First-principles data

## wurtzite GaN (P6₃mc), Fe_Ga-Si_Ga pair, charge +1, spin 5/2, about C1 symmetry, nucleus: Ga with 4 N at 1.94 to 1.96 Å, 3.18 Å from the atom with the most spin
r2SCAN on HSE06 geometries results
quadrupole coupling eQVzz/h of ⁶⁹Ga: 5.62 MHz
net spin on the atom (in its Voronoi cell): 0.010 electrons

## β-Ga₂O₃, V_O-V_O pair, charge +1, spin 1/2, on the O site with 3 Ga at a mean 1.91 Å and the O site with 3 Ga at a mean 1.87 Å, about C1 symmetry, nucleus: Ga with 5 O at 1.90 to 2.03 Å, 3.42 Å from the atom with the most spin
DD-PBE0 on HSE06 geometries results
remark: this charge is never the stable one
quadrupole coupling eQVzz/h of ⁶⁹Ga: 26.7 MHz
net spin on the atom (in its Voronoi cell): 0.033 electrons